Calculations on a (100)-oriented CuZrP₂ surface in P4/nmm (t_film = 5.3 Å) with BLYP (remark: doubtful: it includes the strain energy of another functional's geometry) yield a surface energy σ of 1.06 J/m2.

Calculations on a (100)-oriented AuSnSb₂ surface in Cmmm (t_film = 8.8 Å) with DFT (LDA) (remark: doubtful: it includes the strain energy of another functional's geometry) yield a surface energy σ of 0.70 J/m2.

With PET-OMat-S (machine-learned potential), we obtain for a (112̄0)-oriented CaMgAu₄In₂ surface in R3̄m (t_film = 11.9 Å) a surface energy σ of 0.60 J/m2.

Calculations on a (112̄0)-oriented Rb₂NaIrCl₆ surface in P3̄m1 (t_film = 7.0 Å) with DFT-r2SCAN yield a surface energy σ of 0.17 J/m2.

With SevenNet-l3i5 (machine-learned potential), we obtain for a (110)-oriented Mn₂IrSi surface in F4̄3m (t_film = 6.1 Å) a surface energy σ of 1.75 J/m2.

With DFT-r2SCAN, we obtain for the (100) surface of Cs2NiCl5 in I4mm (10.8 Å film) a surface energy σ of 0.14 J/m2.

With rev-vdW-DF2, we obtain for a (001)-oriented beta-LiAlH₄ surface (t_film = 7.8 Å) (remark: doubtful: it includes the strain energy of another functional's geometry) a surface energy σ of 0.25 J/m2.

With DFT-HSE06, we obtain for the (11-20) surface of Ti4GaGeN2 in P-6m2 (6.0 Å film) (remark: doubtful: it includes the strain energy of another functional's geometry) a surface energy σ of 2.07 J/m2.